Calculated properties

With DFT (r2SCAN), we obtain for Ba2NiCu2N2 (space group Cmce) a net magnetic moment of 0.00 μB/atom.
With HSE06+D3, we obtain for monoclinic CdAl₂PoTe₃ (space group Cm) a net magnetic moment of 0.00 μB/atom.